{"formula": "intermetallic Mg₃CuSn", "sg": "Pmma, #51", "xc": "r2SCAN meta-GGA", "nearest neighbours (Mg–Cu) [Å]": 2.71, "nearest neighbours (Sn–Sn) [Å]": 3.06}